Computed values

crystal; case; theory; remark; ¹⁷O QCC (C_Q) [MHz]
low-density a-InGaZnO4 model with ρ = 5.53 g·cm⁻³; "O atom (bonded to 1 Ga and 2 Zn; 2.64 Å from the defect) at an O vacancy holding one H (charge -1; as H on metal; the missing O was bonded to 1 In and 2 Ga; nearest metals Ga at 1.6 Å, In at 2.1 Å, Ga at 2.5 Å, Zn at 3.4 Å and In at 3.5 Å)"; LAK on r²SCAN geometries; "such values missed their lab check; a learned potential made the glass; metals trap two of the electrons, and in HSE06 such forms are almost never as stable as charge +1; includes a lasting rearrangement of the glass"; 5.03